Simulation summary

compound & space group & theory & average interband ε₂ between 800 and 2500 nm \\
\hline
tetragonal SrMgRu$_2$Ge$_2$ & P4mm, no. 99 & r2SCAN & 20 \\
rhombohedral NiAl & R$\bar{3}$, no. 148 & r2SCAN & 41 \\
orthorhombic Zr$_6$MoRu$_5$ & Cmmm, no. 65 & r2SCAN & 22 \\
orthorhombic Pr$_2$Ga & Pnma, no. 62 & r2SCAN & 38 \\
hexagonal TmV$_6$Sn$_6$ & P6/mmm, no. 191 & r2SCAN & 38 \\
NbV2C & Cmcm & r2SCAN & 37 \\
hexagonal ScHf$_5$ & P$\bar{6}$2m, no. 189 & r2SCAN & 33 \\
rhombohedral Sc$_4$Rh$_3$Pd & R$\bar{3}$m, no. 166 & r2SCAN & 26 \\
orthorhombic V$_3$Mn & Cmcm, no. 63 & r2SCAN & 42 \\
D0a MoNi$_3$ & - & r2SCAN & 45 \\
rhombohedral Sr$_2$Zn$_{17}$ & R$\bar{3}$m, no. 166 & r2SCAN & 58 \\
tetragonal Sc$_2$Pd$_9$Cu & P4/mmm, no. 123 & r2SCAN & 33 \\
monoclinic Sc$_4$Te$_4$Se & C2/m, no. 12 & r²SCAN+rVV10 & 8.0 \\
orthorhombic Hf$_3$Nb$_3$Al$_2$ & Pmmm, no. 47 & r2SCAN & 41 \\
hexagonal LaPtCu & P6$_3$/mmc, no. 194 & r2SCAN & 32 \\
tetragonal TiCu$_4$ZnAl$_2$ & I4$_1$/amd, no. 141 & r2SCAN & 43 \\
tetragonal Rh$_5$AuGa$_4$ & P4/mmm, no. 123 & r2SCAN & 29 \\
ZrCuAgAl & F-43m & r2SCAN & 11 \\
tetragonal SrCu$_2$Au$_4$ & I4/mmm, no. 139 & r2SCAN & 31 \\
monoclinic MgPd$_8$Zn$_2$ & C2/m, no. 12 & r2SCAN & 45 \\
trigonal HfTi$_3$Sn$_2$C$_2$ & P3m1, no. 156 & r2SCAN & 25 \\
rhombohedral La$_4$Ga$_3$ & R$\bar{3}$, no. 148 & r2SCAN & 44 \\
orthorhombic Mo$_5$Pt$_3$ & Cmmm, no. 65 & r2SCAN & 72 \\
hexagonal Ti$_5$Ge$_3$ & P6$_3$/mcm, no. 193 & r2SCAN & 31 \\